DFT-PBE predicts that P_S (next to 3 Cd and 1 Hg) in HgCdS₂ in R3m (1 out of 14) (remark: doubtful) has a net spin moment of the cell of 0.235 μB and a largest spin moment on one atom of 0.037 μB. DFT-PBE predicts that V_Ti⁰ (site 3 of 4) in TiSiC₂ in P3m1 (periodic cell with 48 atoms) (remark: doubtful: the moment doesn't fit the electron count, so bands are partly filled on this k-mesh) has a net spin moment of the cell of 1.36 μB and a largest spin moment on one atom of 0.217 μB. DFT-r2SCAN gives As_Se (site 1 of 3) in Zn₆S₂Se₃Te in P3m1 (1 out of 9) (remark: doubtful) a net spin moment of the cell of 0.249 μB and a largest spin moment on one atom of 0.068 μB. DFT-PBE gives Liᵢ⁰ in InSc₃N₄ in Pmmm (periodic cell with 32 atoms) (remark: doubtful) a net spin moment of the cell of 0.132 μB and a largest spin moment on one atom of 0.010 μB. DFT-PBEsol gives Si substituting for P (next to 3 Al and 1 Ga) in Ga2AlP2As in P3m1 (1 in 8) (remark: doubtful) a net spin moment of the cell of 0.000 μB and a largest spin moment on one atom of 0.000 μB. PBE+D3 gives P_S in niningerite (MgS) (1 out of 27) a net spin moment of the cell of 1 μB and a largest spin moment on one atom of 0.601 μB. PBE+D3(BJ) predicts that V_P⁰ (site 2 of 2) in B₃N₂P in Cm (periodic cell with 36 atoms) has a net spin moment of the cell of 1 μB and a largest spin moment on one atom of 0.326 μB. DFT-PBE predicts that In_Ge (site 6 of 8) in Ge₂Si in P3m1 (x_In = 3.12%) (remark: doubtful) has a net spin moment of the cell of 0.332 μB and a largest spin moment on one atom of 0.019 μB.